Calculated properties

Crystal  Space group  System  Theory  Remark  Isotropic component of the ¹⁷⁷Hf hyperfine tensor [MHz]  Dipolar ¹⁷⁷Hf hyperfine coupling constant T (A∥ = a_iso + 2T) [MHz]
o-hafnia  No. 29  Sc_Hf center, charge +1, spin 1, about C1 symmetry, nucleus: Hf with 7 O at 2.02 to 2.25 Å, 2.25 Å from the atom with the most spin  r²SCAN on HSE06 geometries  a lower, rearranged state exists; the electron may be partly the host's own; the isotropic part lacks core polarization  -7.64  0.36
HZO  No. 7  nearest-neighbor Ga_Hf–W_Hf pair, polar orthorhombic phase, Hf and Zr in alternate (001) planes, charge -2, spin 3/2, about C1 symmetry, nucleus: Hf with 7 O at 2.04 to 2.26 Å, 3.43 Å from the atom with the most spin  hybrid DFT (HSE06)  hardly checked against measurements for such a metal; the isotropic part lacks core polarization  4.40  0.19